Calculated properties

Q: What does r2SCAN meta-GGA give for ThCdAsN (R-3m)?
A: The quadrupole coupling size (N) is 0.781 MHz and the highest NQR line (N) is 0.586 MHz.

Q: What does r2SCAN meta-GGA give for GaAlP2 (P-4m2)?
A: The gap slope with pressure is -18.4 meV/GPa, the calculated gap slope with log volume is 1.64 eV, the calculated least direct gap slope with log volume is 1.74 eV and the hydrostatic bulk modulus is 89.1 GPa.